Calculated properties

| Formula | System | Method | Remark | Defect-induced initial-state Si 2p CLS of a single atom at 2.9 Å from the centre of the defect [eV] | Defect-induced initial-state Si 2p CLS of a single atom at 3.0 Å from the centre of the defect [eV] | Defect-induced initial-state O 1s CLS of a single atom at 3.4 Å from the centre of the defect [eV] | Defect-induced initial-state O 1s CLS of a single atom at 3.5 Å from the centre of the defect [eV] | Defect-induced initial-state Si 2p CLS of a single atom at 3.5 Å from the centre of the defect [eV] | Initial-state contribution to the defect-induced Si 2p binding-energy shift ΔEB of an individual atom 3.6 Å from the defect center (algebraically 3rd highest of 3 distinct shifts at that distance) [eV] |
|---|---|---|---|---|---|---|---|---|---|
| model structure 3 for the SiO2-on-Si(001) system | regular Si-Si bond with added H (charge +1; 1.1 Å into the Si from the interface; nearest its centre are Si at 0.8 Å, H at 1.4 Å and Si at 1.8 Å) in a stack | PBEsol on HSE06 geometries | atoms' shifts narrowly missed their lab check; one small model of the interface; the named bond stays whole, and another breaks | 1.02 | 0.44 | 0.42 | 0.68 | 0.29 | 0.25 |